PBEsol on r²SCAN+rVV10 geometries predicts that perovskite (SrTiO3)_8 containing 4 Sr-site Nd and 4 Ti-site Al (single SQS, fully relaxed, space group Cc, pseudocubic a ≤ b ≤ c) (remark: not checked against measurements) has an avg. Ti Born effective charge (BEC, aa component) of 5.92 e, an average Born effective charge of Ti along the b axis of 6.16 e, a mean titanium Born dynamical charge along c of 6.16 e, an avg. Al Born effective charge (BEC, aa component) of 3.39 e, an average Born effective charge of Al along the b axis of 3.39 e and a mean aluminum Born dynamical charge along c of 3.39 e.

PBEsol on r²SCAN+rVV10 geometries predicts that Ca-site-substituted CaTiO3 in the perovskite structure (6 Pb per 8 f.u.) (orthorhombic Pmm2, single special quasirandom structure, stress-free, pseudocubic axes a ≤ b ≤ c) (remark: not checked against measurements; functionals give different forms of the perovskite cell) has an avg. Ti Born effective charge (BEC, aa component) of 6.01 e, an average Born effective charge of Ti along the b axis of 6.03 e, a mean titanium Born dynamical charge along c of 4.83 e, an avg. O Born effective charge (BEC, aa component) of -3.11 e, an average Born effective charge of O along the b axis of -3.15 e and a mean oxygen Born dynamical charge along c of -2.68 e.

PBEsol on r²SCAN+rVV10 geometries gives a (110)-oriented BaTiO3/CaTiO3 perovskite superlattice (1 and 1 cation planes in turn, stress-free, space group Amm2, pseudocubic axes a ≤ b) (remark: not checked against measurements; functionals give different forms of the perovskite cell) an avg. Ti Born effective charge (BEC, aa component) of 6.44 e, an average Born effective charge of Ti along the b axis of 4.53 e, a mean titanium Born dynamical charge along c of 6.42 e, an avg. O Born effective charge (BEC, aa component) of -3.00 e, an average Born effective charge of O along the b axis of -2.46 e and a mean oxygen Born dynamical charge along c of -3.01 e.

PBEsol on r²SCAN+rVV10 geometries predicts that a superlattice of alternating (100) layers of anatase TiO2 and SiO2 (2/2 layers, no applied stress, P2/m structure, ideal anatase setting) (remark: not checked against measurements) has an avg. Ti Born effective charge (BEC, aa component) of 4.30 e, an average Born effective charge of Ti along the b axis of 6.40 e, a mean titanium Born dynamical charge along c of 4.97 e, an avg. Si Born effective charge (BEC, aa component) of 4.43 e, an average Born effective charge of Si along the b axis of 4.00 e and a mean silicon Born dynamical charge along c of 3.90 e.

PBEsol on r²SCAN+rVV10 geometries predicts that Ca-site-substituted CaTiO3 in the perovskite structure (1 Zn per 8 f.u.) (unstressed, Pm symmetry, axes ordered a ≤ b ≤ c (pseudocubic)) (remark: not checked against measurements) has an avg. Ti Born effective charge (BEC, aa component) of 6.75 e, an average Born effective charge of Ti along the b axis of 6.69 e, a mean titanium Born dynamical charge along c of 5.97 e, an avg. O Born effective charge (BEC, aa component) of -3.06 e, an average Born effective charge of O along the b axis of -3.04 e and a mean oxygen Born dynamical charge along c of -2.81 e.

PBEsol on r²SCAN+rVV10 geometries predicts that perovskite (BaTiO3)_8 containing 1 Ti-site Mg and 2 Ba-site La (minimum-energy configuration among those sampled, fully optimized, Cm symmetry, a ≤ b ≤ c in pseudocubic notation) (remark: not checked against measurements) has an avg. Ti Born effective charge (BEC, aa component) of 6.46 e, an average Born effective charge of Ti along the b axis of 6.05 e, a mean titanium Born dynamical charge along c of 6.05 e, an avg. Mg Born effective charge (BEC, aa component) of 2.61 e, an average Born effective charge of Mg along the b axis of 2.66 e and a mean magnesium Born dynamical charge along c of 2.66 e.

PBEsol on r²SCAN+rVV10 geometries gives rutile TiO2 with 1 Lu_Ti and 1 H_i per 16-f.u. cell (lowest-energy configuration found, relaxed to zero stress, space group P1, parent rutile axes with a ≤ b) (remark: not checked against measurements; the rutile cell can't hold a distortion that may lower it) an avg. Ti Born effective charge (BEC, aa component) of 5.96 e, an average Born effective charge of Ti along the b axis of 6.05 e, a mean titanium Born dynamical charge along c of 7.32 e, an avg. Lu Born effective charge (BEC, aa component) of 4.37 e, an average Born effective charge of Lu along the b axis of 4.47 e and a mean lutetium Born dynamical charge along c of 4.79 e.

PBEsol on r²SCAN+rVV10 geometries gives a superlattice of alternating (001) layers of anatase TiO2 and GeO2 (alternating 2 and 1 cation layers, stress-free, space group C2/c, axes of the ideal anatase cell with a ≤ b) (remark: not checked against measurements) an avg. Ti Born effective charge (BEC, aa component) of 6.20 e, an average Born effective charge of Ti along the b axis of 6.20 e, a mean titanium Born dynamical charge along c of 5.17 e, an avg. Ge Born effective charge (BEC, aa component) of 4.22 e, an average Born effective charge of Ge along the b axis of 4.22 e and a mean germanium Born dynamical charge along c of 4.61 e.

PBEsol on r²SCAN+rVV10 geometries predicts that rutile TiO2 with 2 Zn for Ti and 4 Sb for Ti in 12 formula units (lowest arrangement found, stress-free, space group Cmmm, the ideal rutile cell's axes a ≤ b) (remark: not checked against measurements) has an avg. Ti Born effective charge (BEC, aa component) of 4.95 e, an average Born effective charge of Ti along the b axis of 4.95 e, a mean titanium Born dynamical charge along c of 6.78 e, an avg. Sb Born effective charge (BEC, aa component) of 6.00 e, an average Born effective charge of Sb along the b axis of 6.00 e and a mean antimony Born dynamical charge along c of 5.17 e.